Simulation summary

| crystal | case | functional | remark | result |
|---|---|---|---|---|
| 3C-SiC (F-43m) with Mg on 6.25% of the C sites (3.0×10²¹ cm⁻³) | periodic array of neutral dopants, at the undoped r2SCAN lattice, site symmetry 3m, no spin-orbit coupling | LAK on r²SCAN geometries | not checked against measurements; another form is close in energy, and other methods may prefer it | calculated centre of gravity of the impurity band in the band gap above the top of the valence band 1.60 eV; calculated bottom of the impurity band in the band gap, measured from the valence band maximum 1.32 eV; calculated upper edge of the in-gap impurity band relative to the VBM 1.93 eV; filling factor of the impurity band within the energy gap 100 %; percentage magnesium character of the dopant-induced band in the gap 4 %; combined contribution of the sites adjacent to the Mg dopant to the in-gap defect band 41 % |
| heavily S-doped In2O3 (Ia-3) with 2.08% substitution on the O sublattice (9.5×10²⁰ cm⁻³) | regularly spaced neutral dopants, constrained to the pristine r2SCAN cell, no SO coupling | LAK on r²SCAN geometries | not checked against measurements | calculated centre of gravity of the impurity band in the band gap above the top of the valence band 0.32 eV; calculated bottom of the impurity band in the band gap, measured from the valence band maximum 0.21 eV; calculated upper edge of the in-gap impurity band relative to the VBM 0.43 eV; filling factor of the impurity band within the energy gap 100 %; percentage sulfur character of the dopant-induced band in the gap 22 %; combined contribution of the sites adjacent to the S dopant to the in-gap defect band 7 % |
| GaAs (F-43m) with Sn on 1.56% of the As sites (3.4×10²⁰ cm⁻³) | periodic array of neutral dopants, at the undoped r2SCAN lattice, no spin-orbit coupling | TASK on r²SCAN geometries | not checked against measurements; its carriers are neither clearly free nor bound; the valence band edge is ill-defined | calculated centre of gravity of the impurity band in the band gap above the top of the valence band 0.07 eV; calculated bottom of the impurity band in the band gap, measured from the valence band maximum 0.01 eV; calculated upper edge of the in-gap impurity band relative to the VBM 0.19 eV; filling factor of the impurity band within the energy gap 72 %; percentage tin character of the dopant-induced band in the gap 15 %; combined contribution of the sites adjacent to the Sn dopant to the in-gap defect band 13 % |
| C-doped 2H-WS2 (P63/mmc) with 2.08% of S sites substituted (7.7×10²⁰ cm⁻³) | neutral dopants periodically arranged in the layered bulk, cell fixed to the undoped r2SCAN+rVV10 one, spin-orbit interaction omitted | r²SCAN on r²SCAN+rVV10 geometries | not checked against measurements; the valence band edge is ill-defined | calculated centre of gravity of the impurity band in the band gap above the top of the valence band 0.39 eV; calculated bottom of the impurity band in the band gap, measured from the valence band maximum 0.34 eV; calculated upper edge of the in-gap impurity band relative to the VBM 0.48 eV; filling factor of the impurity band within the energy gap 0.0 %; percentage carbon character of the dopant-induced band in the gap 21 %; combined contribution of the sites adjacent to the C dopant to the in-gap defect band 11 % |
| InGaZnO4 (R3m) with Sb on 25% of the Zn sites (3.1×10²¹ cm⁻³) | crystal with Ga and Zn in separate layers, periodic array of neutral dopants, at the undoped r2SCAN lattice, site symmetry 1, no spin-orbit coupling | TASK on r²SCAN geometries | not checked against measurements; the host is distorted throughout the cell; another form is close in energy, and other methods may prefer it; its carriers are neither clearly free nor bound; the valence band edge is ill-defined | calculated centre of gravity of the impurity band in the band gap above the top of the valence band 0.91 eV; calculated bottom of the impurity band in the band gap, measured from the valence band maximum 0.44 eV; calculated upper edge of the in-gap impurity band relative to the VBM 1.10 eV; filling factor of the impurity band within the energy gap 100 %; percentage antimony character of the dopant-induced band in the gap 28 %; combined contribution of the sites adjacent to the Sb dopant to the in-gap defect band 56 % |
| InGaZnO4 (space group R3m) doped with 1.4×10²¹ cm⁻³ B on 11.1% of the Ga sites | periodically doped crystal, Ga and Zn segregated by layer, neutral dopants in a C_s configuration, cell held at the pristine r2SCAN size and shape, no spin-orbit interaction | HSE06 on r²SCAN geometries | not checked against measurements; another form is close in energy, and other methods may prefer it; the valence band edge is ill-defined | calculated centre of gravity of the impurity band in the band gap above the top of the valence band 0.20 eV; calculated bottom of the impurity band in the band gap, measured from the valence band maximum 0.05 eV; calculated upper edge of the in-gap impurity band relative to the VBM 0.33 eV; filling factor of the impurity band within the energy gap 100 %; percentage boron character of the dopant-induced band in the gap 0.0 %; combined contribution of the sites adjacent to the B dopant to the in-gap defect band 40 % |
| Sb_Zn-doped MgZnO2 (Pmc21) at 6.25% site fraction, 1.3×10²¹ Sb/cm³ | chemically ordered alloy, neutral supercell dopants, host r2SCAN lattice constants, m site symmetry, SOC neglected | r2SCAN meta-GGA | not checked against measurements; another form is close in energy, and other methods may prefer it | calculated centre of gravity of the impurity band in the band gap above the top of the valence band 0.88 eV; calculated bottom of the impurity band in the band gap, measured from the valence band maximum 0.78 eV; calculated upper edge of the in-gap impurity band relative to the VBM 0.93 eV; filling factor of the impurity band within the energy gap 100 %; percentage antimony character of the dopant-induced band in the gap 19 %; combined contribution of the sites adjacent to the Sb dopant to the in-gap defect band 51 % |
| β-Ga2O3 (C2/m) with B on 1.67% of the Ga sites (6.3×10²⁰ cm⁻³) | periodic array of neutral dopants, site beside 4 O, at the undoped r2SCAN lattice, site symmetry m, no spin-orbit coupling | LAK on r²SCAN geometries | not checked against measurements; another form is close in energy, and other methods may prefer it | calculated centre of gravity of the impurity band in the band gap above the top of the valence band 0.16 eV; calculated bottom of the impurity band in the band gap, measured from the valence band maximum 0.14 eV; calculated upper edge of the in-gap impurity band relative to the VBM 0.17 eV; filling factor of the impurity band within the energy gap 100 %; percentage boron character of the dopant-induced band in the gap 0.0 %; combined contribution of the sites adjacent to the B dopant to the in-gap defect band 55 % |
| Fd-3m germanium host with oxygen impurities at 3.12% occupancy of the Ge site (1.4×10²¹ cm⁻³) | periodic array of neutral dopants, at the undoped r2SCAN lattice, site symmetry mm2, no spin-orbit coupling, conduction band edge taken at L | r2SCAN meta-GGA | not checked against measurements; the host is distorted throughout the cell; another form is close in energy, and other methods may prefer it; its carriers are neither clearly free nor bound; the valence band edge is ill-defined | calculated centre of gravity of the impurity band in the band gap above the top of the valence band 0.14 eV; calculated bottom of the impurity band in the band gap, measured from the valence band maximum -0.22 eV; calculated upper edge of the in-gap impurity band relative to the VBM 0.60 eV; filling factor of the impurity band within the energy gap 3 %; percentage oxygen character of the dopant-induced band in the gap 3 %; combined contribution of the sites adjacent to the O dopant to the in-gap defect band 37 % |
| heavily carbon-doped GaP (F-43m, 1.5×10²¹ dopant atoms/cm³ on 6.25% of the gallium sites) | regularly spaced neutral dopants, constrained to the pristine r2SCAN cell, no SO coupling | r2SCAN meta-GGA | not checked against measurements | calculated centre of gravity of the impurity band in the band gap above the top of the valence band 1.46 eV; calculated bottom of the impurity band in the band gap, measured from the valence band maximum 0.92 eV; calculated upper edge of the in-gap impurity band relative to the VBM 1.63 eV; filling factor of the impurity band within the energy gap 50 %; percentage carbon character of the dopant-induced band in the gap 18 %; combined contribution of the sites adjacent to the C dopant to the in-gap defect band 33 % |
| heavily S-doped In2O3 (Ia-3) with 1.04% substitution on the O sublattice (4.8×10²⁰ cm⁻³) | regularly spaced neutral dopants, constrained to the pristine r2SCAN cell, no SO coupling | r2SCAN meta-GGA | not checked against measurements | calculated centre of gravity of the impurity band in the band gap above the top of the valence band 0.31 eV; calculated bottom of the impurity band in the band gap, measured from the valence band maximum 0.21 eV; calculated upper edge of the in-gap impurity band relative to the VBM 0.41 eV; filling factor of the impurity band within the energy gap 100 %; percentage sulfur character of the dopant-induced band in the gap 23 %; combined contribution of the sites adjacent to the S dopant to the in-gap defect band 7 % |